{"formula": "2H-Si₀.₅Ge₀.₅", "xc": "MS2", "remark": "doubtful: it includes the strain energy of another functional's geometry", "total energy with respect to the Cm structure [meV per atom]": 17.03}
{"formula": "ilmenite-type CdSnO₃", "xc": "r2SCAN meta-GGA", "total energy with respect to the Cm structure [meV per atom]": -129.5}
{"formula": "MgZnO2", "sg": "P3m1", "xc": "r2SCAN+D4", "remark": "doubtful: it includes the strain energy of another functional's geometry", "total energy with respect to the Cm structure [meV per atom]": -1.11}
{"formula": "CuAu-ordered Ga₀.₅Al₀.₅N", "xc": "PET-OMat-S+D3(BJ) (machine-learned potential)", "total energy with respect to the Cm structure [meV per atom]": 8.81}